## Ba4TeS3 (Cmmm)
HSE results
calculated least direct gap: 2.56 eV
calculated band gap with spin-orbit coupling: 2.40 eV
calculated least direct gap with spin-orbit coupling: 2.40 eV

## CuAsSe (No. 164)
r²SCAN results
mean Bader basin volume (Cu): 14.8 Å³
mean Bader basin volume (As): 24.2 Å³
mean Bader basin volume (Se): 25.4 Å³

## YNiZn4 (Pmma)
r²SCAN results
nearest neighbours (Ni–Zn): 2.30 Å
nearest neighbours (Y–Ni): 2.67 Å

## Ca6RuO8 (No. 225)
r²SCAN results
nearest neighbours (Ru–O): 2.06 Å
nearest neighbours (Ca–O): 2.36 Å